First-principles data

We ran r2SCAN meta-GGA on tetragonal Ti2RuSi2 (No. 127) and found that its elastic stiffness constant C11 is 335 GPa, its elastic stiffness constant C12 is 160 GPa, its elastic stiffness constant C13 is 118 GPa, its elastic stiffness constant C33 is 242 GPa, its elastic stiffness constant C44 is 122 GPa and its elastic stiffness constant C66 is 134 GPa.
When rhombohedral C12H30IKN6O6 (No. 148) is calculated with r2SCAN+rVV10, the occupation n_2p per N atom is 4.0, the VBM-referenced center of mass of the occupied N 2p partial DOS is -4.67 eV, the occupation n_1s per H atom is 0.6, the VBM-referenced center of mass of the occupied H 1s partial DOS is -5.68 eV, the occupation n_5p per I atom is 5.7 and the VBM-referenced center of mass of the occupied I 5p partial DOS is -0.11 eV.
When CrZn6 (Fm-3m) is calculated with r2SCAN meta-GGA, the electronic density of states at the Fermi level N(EF) is 0.34 per eV per atom.
When orthorhombic Er2Cu2O5 (No. 33) is calculated with r2SCAN meta-GGA, the ΔEf is -2.52 eV atom⁻¹.